Computed values

Ru5CuAl6 (space group Immm), (100) surface
functional: RPBE
workfunction: 4.57 eV

monoclinic W₃GaAl₃Ge₂(001) (space group C2)
functional: r2SCAN
workfunction: 4.36 eV

trigonal Ti₄VSi₃(0001) (space group P-31m)
functional: r2SCAN
workfunction: 3.36 eV

hexagonal MgNi₂Sb(10-13) (space group P6₃/mmc), spin-restricted
functional: r2SCAN
workfunction: 4.20 eV

monoclinic Y₂Ir₂Ge(010) (space group C2/c)
functional: r2SCAN
workfunction: 3.55 eV

rhombohedral Er₃Mn₂Co₇(10-14) (space group R-3m)
functional: r2SCAN
workfunction: 3.20 eV

Tb2Ni2In (space group Cmmm), (041) surface, no spin
functional: r2SCAN
workfunction: 3.51 eV

rhombohedral Ca₄Al₁₅(01-12) (space group R-3m)
functional: r2SCAN
workfunction: 3.51 eV

Ti2Ga2Al (space group P4/m), (210) surface
functional: r2SCAN
workfunction: 4.33 eV

orthorhombic ZrNiAu(101) (space group Pnma), spin-restricted
functional: r2SCAN
workfunction: 4.35 eV

orthorhombic HfMnSi(013) (space group Pnma)
functional: r2SCAN
workfunction: 4.09 eV

Ca2Ni3Ge2 (space group Pmma), (001) surface, no spin
functional: r2SCAN
workfunction: 2.91 eV

monoclinic Nd₂Nb₃Si₄(110) (space group P2₁/c)
functional: r2SCAN
workfunction: 2.56 eV

rhombohedral Sn₄As₃(0001) (space group R-3m)
functional: r2SCAN
workfunction: 4.59 eV

β-ZrSi(001) (space group Cmcm)
functional: r2SCAN
workfunction: 3.54 eV

triclinic Ta₈Nb₃W₂(103) (space group P-1)
functional: r2SCAN
workfunction: 4.77 eV

Nb2PtAl3 (space group P63/mmc), (11-20) surface
functional: r2SCAN+rVV10
workfunction: 4.15 eV

tetragonal Y₂Rh₂In(310) (space group P4/mbm)
functional: r2SCAN
workfunction: 3.63 eV

orthorhombic Ti₂Co₇(101) (space group Fmmm)
functional: r2SCAN
workfunction: 4.22 eV

full-Heusler Co₂HfGa(110)
functional: r2SCAN
workfunction: 4.29 eV

orthorhombic Hf₃GeN(130) (space group Cmcm)
functional: r2SCAN
workfunction: 3.90 eV

cubic PtBiSb(110) (space group P2₁3)
functional: r2SCAN+rVV10
workfunction: 4.47 eV

Ti₂SnC MAX phase(10-10)
functional: r2SCAN
workfunction: 3.94 eV

orthorhombic Zr₃Fe₄Si₄(011) (space group Immm)
functional: r2SCAN
workfunction: 3.75 eV

Ti3CO2 (space group Fddd), (103) surface
functional: r2SCAN
workfunction: 2.51 eV

orthorhombic Nb₅Ge₄(121) (space group Pnma)
functional: r2SCAN
workfunction: 4.39 eV

cubic Sb₅Se₈(100) (space group F-43m)
functional: r2SCAN
workfunction: 4.80 eV

cubic Ni₂TiAl(331) (space group Fm-3m), spin-restricted
functional: r2SCAN
workfunction: 3.94 eV

Ca2MgCu2 (space group C2/c), (111) surface
functional: r2SCAN
workfunction: 2.70 eV

tetragonal BaNi₂Ge₂(103) (space group I4/mmm), spin-restricted
functional: r2SCAN
workfunction: 3.24 eV

tetragonal Hf₄NiGa(332) (space group P4/mcc), spin-restricted
functional: PBEsol
workfunction: 4.11 eV

orthorhombic Pt₂PdSi(111) (space group Pnma)
functional: r2SCAN
workfunction: 5.06 eV